Computed values

r2SCAN+rVV10 predicts that a two-layer WSSe stack with atomic planes Se, W, S, S, W, Se from bottom to top, under interlayer sliding from AbA BcB into AbA CaC stacking (at +4% biaxial strain, sites lettered from the bottom, anions in capitals) (remark: this method missed its lab check) has a Frenkel–Kontorova width of a shear-type domain wall of 3.77 nm.
optB86b-vdW gives a bilayer of H-WSTe (S-W-Te from the bottom) on H-WSTe (Te-W-S from the bottom) sliding from AbA BcB to AbA CaC stacking (sites lettered from the bottom, anions in capitals) (remark: the same calculation in r2SCAN+rVV10 missed its lab check; sensitive to the choice of valence shells) a Frenkel–Kontorova width of a shear-type domain wall of 3.99 nm.
rev-vdW-DF2 gives bilayer In₂S₃ in the α-In₂Se₃ structure, fourfold sides pointing away from the interface, on the sliding path from AbBcA BaCcB to AbBcA CbAaC stacking (at +4% biaxial strain, sites lettered from the bottom, anions in capitals) (remark: the same calculation in r2SCAN+rVV10 missed its lab check) a Frenkel–Kontorova width of a shear-type domain wall of 2.72 nm.
r2SCAN+rVV10 gives Ga₂SeTe (GaSe structure) bilayer, layers ordered Se-Ga-Ga-Te then Te-Ga-Ga-Se going up, under AbbA BccB → AbbA CaaC sliding (sites lettered from the bottom, anions in capitals) (remark: this method missed its lab check) a Frenkel–Kontorova width of a shear-type domain wall of 4.36 nm.
rev-vdW-DF2 gives bilayer GaS (parallel, AbbA BccB → AbbA CaaC sliding) (at +2% biaxial strain, sites lettered from the bottom, anions in capitals) (remark: the same calculation in r2SCAN+rVV10 missed its lab check) a Frenkel–Kontorova width of a shear-type domain wall of 4.03 nm.
optB86b-vdW gives a bilayer of MoSSe (S-Mo-Se from the bottom) on MoSSe (Se-Mo-S from the bottom) sliding from AbA BcB to AbA CaC stacking (under a vertical pressure of 8 GPa, sites lettered from the bottom, anions in capitals) (remark: the same calculation in r2SCAN+rVV10 missed its lab check; sensitive to the choice of valence shells) a Frenkel–Kontorova width of a shear-type domain wall of 1.98 nm.
DFT (LDA) predicts that antiparallel bilayer MgCl₂ sliding from AbC AcB to AbC BaC stacking (sites lettered from the bottom, anions in capitals) (remark: the same calculation in r2SCAN+rVV10 missed its lab check) has a Frenkel–Kontorova width of a shear-type domain wall of 3.69 nm.